TiN(111), with a full layer of O in the places of the next N, and H on one O in three, MoCl5 adsorbed, 0.93 nm² cell, gas at 10 Pa by transition-state theory on rev-vdW-DF2//r2SCAN+rVV10 (remark: not checked against measurements; includes a rearrangement of the surface) → log10(equilibrium coverage) of the molecularly adsorbed species at 250 °C, as a fraction of sites and with reactions neglected 0.0
Ru (0001), bare, (cyclopentadienyl)tris(dimethylamido)hafnium adsorbed on a full inhibitor layer of CF3COOH (bound by CF3COOH → C2O2F3* + ½ H2; 6.3 per nm²), less one molecule per cell,, 1.57 nm² periodic slab, gas held at 10 Pa by transition-state theory on rev-vdW-DF2//r2SCAN+rVV10 (remark: not checked against measurements; the adsorbed precursor is ionized, so this holds only at about one per cell; with estimated vibrations) → log10(equilibrium coverage) of the molecularly adsorbed species at 250 °C, as a fraction of sites and with reactions neglected -8.6
amorphous Si3N4 with 4.3 NH2 and 4.3 NH per nm², MoO2Br2 adsorbed on a full inhibitor layer of acetic acid (bound by AcOH + NH2* → C2H3O2* + NH3; 4.3 per nm²), 1.16 nm² cell, gas at 10 Pa by transition-state theory on r2SCAN+rVV10 (remark: not checked against measurements; one patch of a glass that a learned potential made; the slab has a lower form; with estimated vibrations) → log10(equilibrium coverage) of the molecularly adsorbed species at 400 °C, as a fraction of sites and with reactions neglected -6.2
amorphous SiO₂ with 4.1 OH per 100 Å² of surface, bis(ethylcyclopentadienyl)ruthenium adsorbed on a full inhibitor layer of hexamethyldisilazane (bound by SiMe3(NHSiMe3) + H* → SiC3H9* + SiC3H11N; 2.8 per nm²), less one molecule per cell,, 1.45 nm² periodic slab, gas held at 10 Pa by transition-state theory on ωB97M-V//r2SCAN+rVV10 (remark: not checked against measurements; one patch of a glass that a learned potential made; the slab has a lower form; with estimated vibrations) → log10(equilibrium coverage) of the molecularly adsorbed species at 250 °C, as a fraction of sites and with reactions neglected -7.2
amorphous Al₂O₃ with 7.2 OH per 100 Å² of surface, Mo(CO)6 adsorbed on a full inhibitor layer of (dimethylamino)dimethyl(octyl)silane (bound by SiMe2(nOct)(NMe2) + H* → SiC10H23* + C2H7N; 2.7 per nm²), 1.11 nm² periodic slab, gas held at 10 Pa by transition-state theory on rev-vdW-DF2//r2SCAN+rVV10 (remark: not checked against measurements; one patch of a glass that a learned potential made; the slab has a lower form; with estimated vibrations) → log10(equilibrium coverage) of the molecularly adsorbed species at 250 °C, as a fraction of sites and with reactions neglected -6.5
W (110), bare, triethylaluminium adsorbed on a full inhibitor layer of aniline (bound by aniline → C6H6N* + ½ H2; 2.0 per nm²), less one molecule per cell,, 1.48 nm² periodic slab, gas held at 10 Pa by transition-state theory on r2SCAN+rVV10 (remark: not checked against measurements; with estimated vibrations) → log10(equilibrium coverage) of the molecularly adsorbed species at 250 °C, as a fraction of sites and with reactions neglected 0.0
clean p(2×2)-reconstructed Si₀.₅Ge₀.₅(100) surface with asymmetric dimers, SiH4 adsorbed, 1.22 nm² periodic slab, gas held at 10 Pa by transition-state theory on rev-vdW-DF2//r2SCAN+rVV10 (remark: not checked against measurements; one random arrangement of the alloy) → log10(equilibrium coverage) of the molecularly adsorbed species at 250 °C, as a fraction of sites and with reactions neglected -7.8
Cu (111), bare, MoO2Cl2 adsorbed on a full inhibitor layer of butanethiol (bound by BuSH → C4H9S* + ½ H2; 6.1 per nm²), less one molecule per cell,, 1.48 nm² periodic slab, gas held at 10 Pa by transition-state theory on optB88-vdW//r2SCAN+rVV10 (remark: not checked against measurements; the inhibitors move aside, over an unknown barrier; with estimated vibrations) → log10(equilibrium coverage) of the molecularly adsorbed species at 400 °C, as a fraction of sites and with reactions neglected -6.4
amorphous TiO2 with 4.1 OH per nm², H2 adsorbed on a full inhibitor layer of ethanol (bound by EtOH + OH* → C2H5O* + H2O; 4.1 per nm²), 1.46 nm² cell, gas at 10 Pa by transition-state theory on r2SCAN+rVV10 (remark: this method missed its lab check on layers' densities and losses; one patch of a glass that a learned potential made) → log10(equilibrium coverage) of the molecularly adsorbed species at 250 °C, as a fraction of sites and with reactions neglected -7.5
clean Ge(100)-p(2×2) with buckled dimers, SiHCl3 adsorbed, 1.28 nm² periodic slab, gas held at 10 Pa by transition-state theory on optB88-vdW//r2SCAN+rVV10 (remark: not checked against measurements) → log10(equilibrium coverage) of the molecularly adsorbed species at 250 °C, as a fraction of sites and with reactions neglected -7.7
amorphous HfO₂ with 6.7 OH per 100 Å² of surface, (cyclopentadienyl)tris(dimethylamido)hafnium adsorbed on a full inhibitor layer of trimethoxy(propyl)silane (bound by Si(nPr)(OMe)3 + H* → SiC5H13O2* + CH4O; 2.5 per nm²), 1.19 nm² periodic slab, gas held at 10 Pa by transition-state theory on HSE06-D3(BJ)//r2SCAN+rVV10 (remark: not checked against measurements; one patch of a glass that a learned potential made; with estimated vibrations) → log10(equilibrium coverage) of the molecularly adsorbed species at 250 °C, as a fraction of sites and with reactions neglected -9.0
AlN(0001), with NH2 on three in four of the top Al atoms and NH3 on the rest, tris(acetylacetonato)ruthenium adsorbed, 1.00 nm² cell, gas at 10 Pa by transition-state theory on optB88-vdW//r2SCAN+rVV10 (remark: not checked against measurements; crowded by its periodic images; the polar slab has an unscreened field) → log10(equilibrium coverage) of the molecularly adsorbed species at 250 °C, as a fraction of sites and with reactions neglected -6.6